alpha-Ga2O3 (R-3c), Ni on Ga's site, charge -1, 2 unpaired electrons, no free-carrier scattering, 1e20 defects/cm³, averaged over directions; PBEsol (partly with r2SCAN force constants) + T-matrix and Boltzmann transport (remark: the same calculation in r2SCAN missed its lab check on dopants that give free carriers; the defect's scattering is probably a little low; leaves out scattering by the defect's spin or reorientation); reduction of the lattice thermal conductivity at 300 K 1.9 %; added thermal resistivity at 300 K 1.3 m K/kW